Simulation summary

Compound; Symmetry; Functional; Remark; DFT-r2SCAN energy of side-by-side H₂ dissociation products [eV]
(100) orthorhombic SrZrO₃ surface; Pnma; DFT-r2SCAN; on (100), nearest to O and Zr; -0.39
(001) NaHf₂Ta₄Bi₂ surface; Pmmm; DFT-r2SCAN; on (001), next to Hf and Ta; -1.03
(11-1) Cs₃InO₃ surface; C2/m; DFT-r2SCAN; on (11−1), next to Cs and O; -0.54
(001) ZrTiGeSi₃ surface; Pmma; DFT-r2SCAN; on (001), next to Ge; -0.08